Within GGA-PBEsol, CdGeTeO6 [P312] is found to have a static dielectric constant κ of 11.

Mg3PCl3 [Pm] was studied in GGA-PBEsol, where its static dielectric constant κ equals 6.

Within GGA-PBEsol, ordered Zn0.5Hg0.5TiO3 [R3] (+1.2% strain applied along the [0001] axis) is found to have a static dielectric constant κ of 31.

Within GGA-PBEsol, ordered Sr0.5Ca0.5O2 [C2/m] is found to have a static dielectric constant κ of 12.

ScSbSe3 [P21/m] was studied in GGA-PBEsol (remark: doubtful), where its static dielectric constant κ equals 41.

Within GGA-PBEsol, AuAs3O8 [C2/m] (remark: doubtful) is found to have a static dielectric constant κ of 8.

Within GGA-PBEsol, BaY2S2Se2 [Cccm] is found to have a static dielectric constant κ of 11.

Sc2Se2Te [Immm] was studied in r2SCAN meta-GGA, where its static dielectric constant κ equals 21.

MgCd2AsClI2 [Pm] was studied in r2SCAN meta-GGA, where its static dielectric constant κ equals 8.

Within GGA-PBEsol, Al2Se5 [I4/m] (+2% uniaxial strain along [100]) is found to have a static dielectric constant κ of 20.

Within GGA-PBEsol, ordered Al0.6Ga0.4Sb0.4As0.6 [Cm] (remark: doubtful) is found to have a static dielectric constant κ of 14.

Within r2SCAN meta-GGA, GeCO2Cl [C2/m] (in the PbCO2Cl lattice) is found to have a static dielectric constant κ of 7.